We ran GGA-PBEsol on Sc₃HfZr₂Ni₆ [C2/m] and found that its bulk modulus is 138 GPa.
We ran r²SCAN on Na₂AuCl [Fm3̄m] and found that its formation energy is -0.97 eV/atom.